{"formula": "near-interface Ga_Al in an a-Al₂O₃/a-InGaZn₄O₇ stack", "case": "1.8 Å into the amorphous Al2O3 from interface 2, at a site bonded to 5 O", "xc": "HISS", "remark": "one site in one model; involves a charge at which the stack's own anions bond to each other; not converged with the cell's size; the same calculation in HSE06 missed its lab check", "+2/0 trap level above the valence band edge of amorphous InGaZn₄O₇ [eV]": 1.13}